Simulation summary

Within ωB97M-V//PBE0-D3(BJ), the gas-phase reaction Ti(nPr)(OMe)3 → Ti(OMe)3 + nPr is found to have a bond dissociation enthalpy at 298 K of 214.5 kJ/mol, a Gibbs energy of reaction at 298 K and 1 bar of 149 kJ/mol, a Gibbs energy of reaction at 500 K and 1 bar of 102 kJ/mol and a Gibbs energy of reaction at 700 K and 1 bar of 56 kJ/mol.
Tetrakis(dimethylamido)titanium adsorbed on a full inhibitor layer of butanethiol (bound by BuSH → C4H9S* + ½ H2; 5.7 per nm²) on bare ruthenium(0001) (1.57 nm² periodic slab model) was studied in transition-state theory on r2SCAN+rVV10 (remark: not checked against measurements; with estimated vibrations), where its log10 of the rate constant of molecular desorption in s⁻¹ (150 °C) equals 12.8.